compound	space group	case	theory	remark	result
Ba2Ru2AsP	Imma	-	BEEF-vdW	-	D(E) averaged from about 0.4 eV below to about 0.4 eV above EF 0.629 states/eV per atom
stannite Cu2HgSiTe4(100) surface	I-42m	15.2 Å thick layer	r²SCAN	doubtful: it includes the strain energy of another functional's geometry	surface formation energy 0.5 J/m^2
Ag4CdHgBr8	Amm2	-	GFN1-xTB (tight binding)	-	longitudinal wave velocity of the polycrystalline aggregate 1.630 km/s; transverse elastic wave velocity in the polycrystal 0.801 km/s; Debye temperature (elastic) 82.99 K
SrY2Te4	Cmcm	-	EV93	-	computed Eg^dir 1.171 eV
H6Cd2SeSBr6	P1	-	evGW0@PBEsol	-	computed electronic band gap 4.5 eV
LaCu2O4	I41/a	silver replacing copper (AgCu), substitution level 1/8	HSE	doubtful: the cells may differ in a second way, such as a distortion that only some of them made, so their differences needn't come from the stated change	largest single-site spin moment (m_max) 0.704 Bohr magnetons
cadmium metagermanate(001) surface	C2/c	5.3 Å thick layer	N12-SX	-	CBM depth below vacuum 3.9 eV
AuSnSb2(100) surface	Cmmm	5.9 Å thick layer	vdW-DF3-opt2	-	computed electronic band gap 0.0 eV